DFT results

Q: What does PBEsol give for orthorhombic Zn2Ni2CoFe3N2 [Fmmm, orthorhombic] (remark: doubtful: the cell and its end members may not have kept one structure)?
A: The ΔE_mix vs. P4/mmm Fe2NiZnN and P4/mmm Co2NiZnN is 6.056 meV per atom.